Calculated properties

Within revPBE, WBiI (P-6m2) is found to have a density of states within about 0.2 eV of the Fermi level of 0.960 states/eV per atom.
Within PBEsol, tetragonal CrCuBaYO₅ (P4mm) is found to have a density of states within about 0.2 eV of the Fermi level of 0.303 states/eV per atom, a spin polarisation near the Fermi level of 79.04 % and a largest spin moment on one atom of 2.473 μB.
A sheet of W2SnS5Se was studied in LDA, where its density of states within about 0.2 eV of the Fermi level equals 0.233 states/eV per atom.
Within optB88-vdW, trigonal NiCoRuSi₆ (P3m1) is found to have a density of states within about 0.2 eV of the Fermi level of 0.362 states/eV per atom.
cubic LuMg (Pm3̄m) was studied in LDA, where its density of states within about 0.2 eV of the Fermi level equals 1.144 states/eV per atom and its mean Fermi velocity equals 3.558 10⁵ m/s.
Within PW91, a 2D form of FeCa₂O₃Cl is found to have a density of states within about 0.2 eV of the Fermi level of 0.296 states/eV per atom, a spin polarisation near the Fermi level of -70.58 % and a largest spin moment on one atom of 3.551 μB.
A15 niobium-three-tin was studied in PBEsol, where its density of states within about 0.2 eV of the Fermi level equals 1.448 states/eV per atom.
Within rev-vdW-DF2, trigonal NbSi₃C₂Ge₂ (P3m1) is found to have a density of states within about 0.2 eV of the Fermi level of 0.374 states/eV per atom.